Crystal & System & Method & Remark & Base-10 logarithm of the uptake rate on W(110) relative to SiO2 at 150 °C & Base-10 logarithm of the uptake rate on W(110) relative to SiO2 at 250 °C \\
\hline
pristine W(110) compared to a-SiO2 with a surface OH density of 4.1 per nm² & initial uptake of tetrakis(ethylmethylamido)hafnium after the inhibitor (dimethylamino)trimethylsilane (100 Pa; a layer with a one-molecule gap in each cell wherever it stays), precursor at 10 Pa & transition-state theory on r2SCAN+rVV10 (no better than guessing on published processes) & this method missed its lab check on sticking probabilities; first steps on ideal surfaces, not a film's selectivity; one patch of a glass that a learned potential made; the slab has a lower form; this approach missed its lab check on selectivity; uptake on SiO2 is rough & 7.2 & 8.1 \\